Simulation summary

compound; space group; system; theory; result
BaCaBi2O4I2; Amm2; +2% biaxial strain in the (001) plane; DFT (PBEsol); "strain-induced change in total energy 6.044 meV per atom; mean in-plane normal stress in the tension-positive convention 2.090 GPa"
Ga4P2AsSb; P3m1; +2% uniaxial strain along [1-100]; SG4; "strain-induced change in total energy 2.341 meV per atom; uniaxial stress σ (positive in tension) 1.977 GPa"
HfZrPtS6; P3m1; +1.5% biaxial strain in the (0001) plane; r²SCAN+D3(BJ); "strain-induced change in total energy 5.589 meV per atom; mean in-plane normal stress in the tension-positive convention 2.764 GPa"
wurtzite indium phosphide; P6_3mc; -2.4% biaxial strain in the (11-20) plane; Vashishta (force field); "strain-induced change in total energy 9.844 meV per atom; mean in-plane normal stress in the tension-positive convention -2.416 GPa"